{"formula": "Ru(CO) adsorbate on RuAl(100), Al-terminated", "xc": "rev-vdW-DF2", "remark": "this method missed its lab check", "formation energy taking Ru(s), CH4(g), H2O(g) and H2(g) as the reference states [eV]": 2.01}
{"formula": "CFO adsorbed on Ru(0001)", "xc": "r²SCAN+rVV10//rev-vdW-DF2", "remark": "the same calculation in rev-vdW-DF2 missed its lab check; some starts fell apart, so it may be short-lived", "ΔEf [H2O(g)/CH4(g)/HF(g)/H2(g) reference] [eV]": 1.45}